r²SCAN with semicore states predicts that a Ga atom (bonded to 4 O at 1.81 to 1.90 Å) in low-density a-InGaZnO₄ (ρ = 5.24 g/cm³) (defect-free, quenched sample 6) (remark: such values missed their lab check; a learned potential made the glass) has a ⁷¹Ga C_Q of -16.7 MHz.